According to PBE, C4HfMgOs2 (P4mm) has a mean density of states in a window of roughly ±0.2 eV centred on E_F of 0.501 states/eV per atom.
According to PBE, CuIn2 (Amm2) (at 1.5 GPa) (remark: doubtful) has a mean density of states in a window of roughly ±0.2 eV centred on E_F of 0.355 states/eV per atom.
At the PBE level, PbSi5 (P3m1) shows a mean density of states in a window of roughly ±0.2 eV centred on E_F of 0.146 states/eV per atom.
At the LDA level, BaFe2S4 (I4/m) (-1.5% uniaxial strain along [001], other dimensions held) (remark: doubtful: the average over energy may be far from the value at the Fermi level itself, and can even change the other way) shows a mean density of states in a window of roughly ±0.2 eV centred on E_F of 0.599 states/eV per atom.
At the r2SCAN level, NbP2Ta (P3m1) (remark: doubtful) shows a mean density of states in a window of roughly ±0.2 eV centred on E_F of 0.422 states/eV per atom.
At the PBE level, O4TiV (Cmmm) shows a mean density of states in a window of roughly ±0.2 eV centred on E_F of 0.460 states/eV per atom, a spin polarization near the Fermi level of 99.82 % and a largest atomic spin magnetic moment of 1.062 μB.
According to PBEsol, CHfWZr (P-6m2) (-3% uniaxial strain along [0001], other dimensions held) has a mean density of states in a window of roughly ±0.2 eV centred on E_F of 0.846 states/eV per atom, a ΔE vs. the undeformed cell of 13.84 meV atom⁻¹ and an axial stress under uniaxial loading (tensile positive) of -9.238 GPa.
At the RPBE level, Ba6LiN2Na (P-6m2) (+2% biaxial strain in the (0001) plane) shows a mean density of states in a window of roughly ±0.2 eV centred on E_F of 0.679 states/eV per atom, a ΔE vs. the undeformed cell of 3.969 meV atom⁻¹ and an average of the two in-plane principal stresses (tension taken as positive) of 0.744 GPa.
According to PBE, WC-type NbN (P-6m2) has a mean density of states in a window of roughly ±0.2 eV centred on E_F of 0.112 states/eV per atom and a total-energy difference E − E_P63/mmc of -21.99 meV atom⁻¹.
At the PBE level, Al3N2W (Imm2) shows a mean density of states in a window of roughly ±0.2 eV centred on E_F of 0.457 states/eV per atom.
At the r2SCAN level, antiperovskite InLa3N (-2% biaxial strain in the (001) plane) shows a mean density of states in a window of roughly ±0.2 eV centred on E_F of 0.440 states/eV per atom, a ΔE vs. the undeformed cell of 10.87 meV atom⁻¹ and an average of the two in-plane principal stresses (tension taken as positive) of -3.281 GPa.
According to AM05, a 2D slab of Se4SnTa (+1% biaxial strain in its plane) has a mean density of states in a window of roughly ±0.2 eV centred on E_F of 0.448 states/eV per atom, a ΔE vs. the undeformed cell of 2.197 meV atom⁻¹ and an average in-plane stress σ_2D (+ tensile, − compressive) of 0.681 N/m.